LaYTa₂O₈ (space group P1, No. 1)
functional: DFT (PBE)
mean distance from La to its 7 nearest neighbours: 2.462 Å

LaY5Al2O12 (space group Cm)
functional: r2SCAN meta-GGA
mean distance from La to its 7 nearest neighbours: 2.446 Å
mean distance from Y to its 7 nearest neighbours: 2.370 Å